crystal	symmetry	functional	remark	result
(111) fcc Cu surface	-	PET-MAD, on structures that it relaxed and DFT didn't	on (111)	activation energy for dissociative chemisorption of H2(g) (ML potential energies and geometries) 0.30 eV; H2 dissociation TS energy from a machine-learning potential on structures it optimized 0.30 eV; dissociative adsorption energy of H2 with fragments on neighboring sites, relaxed and evaluated with a machine-learned potential -0.36 eV
(111) PdNiGe surface	P4/nmm	PET-MAD, on structures that it relaxed and DFT didn't	on (111), with the saddle 0.46 eV below the gas	activation energy for dissociative chemisorption of H2(g) (ML potential energies and geometries) 0.00 eV